Simulation summary

crystal  system  theory  remark  transition level above valence band of amorphous In3GaZn2O8 (+2/+1) [eV]
iron on the indium site near the interface of a-HfO2 on a-In3GaZn2O8  interface 2, depth 0.7 Å into a-In3GaZn2O8, 6 oxygen neighbors  r²SCAN  one site in one model; one charge is only metastable; the glass itself may hold the carrier; includes a wider rearrangement of the stack; not converged with the cell's size  -0.03